Task: estimate the r2SCAN result for a 2H-decorated Si vacancy near the HfO2/Si(001) interface (3.1 Å below the upper HfO2/Si(001) interface (interface 1), in the Si) (remark: one site in one model; includes a wider rearrangement of the stack; the carrier is trapped on other atoms nearby; not checked against measurements).
Answer: binding energy of 2 H relative to free atoms (positive = bound), in charge state +1 before and after 5.26 eV

Q: What does r2SCAN give for a missing oxygen atom with 2 added hydrogen atoms near the Si(001)/HfSiO4 interface (d = 0.4 Å from interface 1 (upper Si(001)/a-HfSiO4 interface) into amorphous HfSiO4) (remark: one site in one model; a lower structure may be missing; its depth differs with its charge; not checked against measurements)?
A: The binding energy of 2 H relative to free atoms (positive = bound), in charge state +2 before and after is 5.68 eV.

Task: estimate the HSE06 result for a missing oxygen atom with 2 added hydrogen atoms near the Ge(001)/GeO2 interface (at a depth of 0.4 Å in amorphous GeO2 from interface 1) (remark: one site in one model; not checked against measurements).
Answer: binding energy of 2 H relative to free atoms (positive = bound), in charge state +2 before and after 5.72 eV, binding energy of 2 H relative to free atoms (positive = bound), in charge state +1 before and after 5.10 eV, binding energy of 2 H relative to free atoms (positive = bound), in charge state 0 before and after 5.23 eV, binding energy relative to 2 atomic H (positive if bound), EF = 0 at the Ge VBM 5.23 eV, E_bind (positive = bound) referenced to 2 H atoms in vacuum, EF = (E_VBM + E_CBM)/2 of Ge 5.23 eV and energy released on binding 2 free H atoms, EF = E_CBM of Ge 5.23 eV

Q: What does HISS give for an O vacancy with added 2 H near the interface of SiO2 on Si0.5Ge0.5(001) strained to Si (z = 0.3 Å into Si0.5Ge0.5, with z = 0 at interface 1) (remark: one site in one model; not checked against measurements)?
A: The binding energy of 2 H relative to free atoms (positive = bound), in charge state 0 before and after is 5.19 eV, the binding energy of 2 H atoms with respect to free atoms, positive for bound, Fermi level at the Si0.5Ge0.5 valence-band edge is 5.19 eV, the energy to remove 2 H atoms to the free-atom limit, Fermi level at the Si0.5Ge0.5 midgap is 5.19 eV and the Eb(2 H), free-atom reference, positive if bound, EF at EC(Si0.5Ge0.5) is 5.19 eV.

Task: estimate the HSE06 result for an O vacancy with added 2 H near the interface of SiO2 on the polar faces of 4H-SiC (2.6 Å inside the amorphous SiO2 layer from interface 1, which it forms with the Si face ((0001)) of 4H-SiC) (remark: one site in one model; includes a wider rearrangement of the stack; its rebonding leaves an atom further out short of a bond; not checked against measurements).
Answer: binding energy of 2 H relative to free atoms (positive = bound), in charge state +2 before and after 5.66 eV and binding energy (positive if bound) relative to 2 free H atoms (Fermi level at the VBM of 4H-SiC) 5.66 eV

Q: What does HSE06 give for an O vacancy with added 2 H near the interface of amorphous ZrO2 on amorphous Al2O3 (0.1 Å into the amorphous Al2O3 from interface 1) (remark: one site in one model; includes a wider rearrangement of the stack; a lower structure may be missing; not checked against measurements)?
A: The binding energy of 2 H relative to free atoms (positive = bound), in charge state +2 before and after is 4.44 eV.

Task: estimate the HSE06 result for a missing oxygen atom with 2 added hydrogen atoms near the GaN(0001)/HfO2 interface (GaN(0001)/a-HfO2, Ga face, interface 1, distance 0.8 Å into a-HfO2) (remark: one site in one model; includes a wider rearrangement of the stack; not checked against measurements).
Answer: binding energy of 2 H relative to free atoms (positive = bound), in charge state 0 before and after 4.82 eV and Eb(2 H), free-atom reference, positive if bound, EF at EC(GaN) 4.82 eV

Q: What does r2SCAN give for an O-vacancy–2H complex near the interface of a SiO2 overlayer on the polar GaN faces (GaN(0001)/a-SiO2, Ga face, interface 1, distance 2.5 Å into a-SiO2) (remark: one site in one model; the defect moves or rebonds away from this site; the passivant doesn't stay bonded at the defect; not checked against measurements)?
A: The binding energy of 2 H atoms with respect to free atoms, positive for bound, Fermi level at the GaN valence-band edge is 7.28 eV.

Task: estimate the HISS result for a missing nitrogen atom with 2 added hydrogen atoms near the Al0.25Ga0.75N(0001)/Al2O3 interface (depth 1.5 Å in the Al0.25Ga0.75N, Ga-polar (0001) face against Al2O3, interface 1) (remark: one site in one model; the defect moves or rebonds away from this site; includes a wider rearrangement of the stack; an unsure charge correction; its depth differs with its charge; not checked against measurements).
Answer: binding energy of 2 H relative to free atoms (positive = bound), in charge state +2 before and after 3.54 eV